DFT results

- c-Si, gold-chromium pair (Au_{Si}–Crᵢ), charge +1, spin 1, about C3v symmetry, nucleus: Au with 4 Si at 2.36 to 2.49 Å and 1 Cr at 2.59 Å, part of the defect, 2.59 Å from the atom with the most spin: HSE (remark: transition-metal guests' couplings missed their lab check; may be spin-contaminated; rough, as it's sensitive to the k-mesh; the orbital term is left out, and may be large) principal ¹⁹⁷Au hyperfine value (smallest in size) -9.65 MHz, principal ¹⁹⁷Au hyperfine value (middle in size) -9.82 MHz, principal ¹⁹⁷Au hyperfine value (largest in size) -9.82 MHz, core-polarization part of the isotropic ¹⁹⁷Au hyperfine coupling 1.30 MHz